{"compound": "AlAg₆Sb", "space_group": "Pmm2, #25", "method": "PBEsol", "average DOS within approximately ±0.2 eV of the Fermi level [states/eV per atom]": 0.251}
{"compound": "Ni₅Lu", "space_group": "P6/mmm, #191", "system": "-2.4% biaxial strain in the (11-20) plane", "method": "revPBE", "average DOS within approximately ±0.2 eV of the Fermi level [states/eV per atom]": 1.070, "spin polarization near EF [%]": -9.72, "maximum atom-resolved spin moment [μB]": 0.282}
{"compound": "PbAg₂Ba", "space_group": "R-3m, #166", "system": "on the lattice of BaAg2Ga", "method": "PBEsol", "mean nearest-neighbor separation [Å]": 2.901, "avg. NN distance at the Pb site (6 neighbors) [Å]": 2.750}
{"compound": "Ga₂Cu₂S₃Se", "space_group": "C2, #5", "method": "GW (G₀W₀@PBE)", "calculated VBM–CBM gap [eV]": 1.07, "lab value": "CuGaS1.5Se0.5 (alloy, I-42d): optical gap = 2.14 eV (absorption)"}
{"compound": "NbZr₂TiSi₄", "space_group": "Pmm2, #25", "method": "MACE-MPA-0 (machine-learned potential)", "volume [A^3/atom]": 16.7}
{"compound": "PdSr", "space_group": "Cmcm, #63", "method": "PBE", "remark": "doubtful", "average DOS within approximately ±0.2 eV of the Fermi level [states/eV per atom]": 0.286}
{"compound": "Al₂GaInO₆", "space_group": "R3, #146", "method": "PBE0@PBE", "calculated lowest direct band-gap energy E_dir [eV]": 5.535}
{"compound": "Cd4AgGaO6", "space_group": "P2/m", "method": "MACE-MPA-0 (machine-learned potential)", "lowest Γ-point phonon frequency excluding acoustic modes (imaginary reported as negative) [cm⁻¹]": -103.8}
{"compound": "Pb4SnTe5", "space_group": "R-3m", "method": "r2SCAN", "calculated lowest direct band-gap energy E_dir [eV]": 0.765, "lab value": "Pb0.8Sn0.2Te (alloy, Fm-3m): band gap = 0.21 eV (300 K, p-type, near-surface region, from extrapolation of capacitance curve, electrolyte capacitance-voltage)"}
{"compound": "Ga₇P₄As₃", "space_group": "R3, #146", "system": "-0.5% biaxial strain in the (0001) plane", "method": "PBEsol", "lowest Γ-point phonon frequency excluding acoustic modes (imaginary reported as negative) [cm⁻¹]": 85.05}
{"compound": "Ni₆FeMn", "space_group": "P4/mmm, #123", "system": "+3.6% uniaxial strain along [001]", "method": "PBE", "average DOS within approximately ±0.2 eV of the Fermi level [states/eV per atom]": 0.743, "spin polarization near EF [%]": -43.76, "maximum atom-resolved spin moment [μB]": 3.355, "E(ε) − E(0) [meV per atom]": 7.382, "applied uniaxial stress (σ > 0 for tension) [GPa]": 5.974}
{"compound": "SnGe₃", "space_group": "P6₃mc, #186", "system": "-3% uniaxial strain along [0001]", "method": "PET-OMat-S (machine-learned potential)", "volume [A^3/atom]": 26.6}
{"compound": "Ga₂MgO₄", "space_group": "I4/mmm, #139", "method": "r2SCAN", "volume [A^3/atom]": 10.5}
{"compound": "Ba5EuGe6Si2", "space_group": "Cmmm", "method": "PBE+U", "volume [A^3/atom]": 30.6}
{"compound": "HfZrTi2O8", "space_group": "Pmm2", "method": "MACE-MPA-0 (machine-learned potential)", "volume [A^3/atom]": 13.2}
{"compound": "CSiO₄", "space_group": "P-6m2, #187", "method": "MACE-MPA-0 (machine-learned potential)", "remark": "without LO-TO splitting", "highest Γ-point phonon frequency [cm⁻¹]": 1308}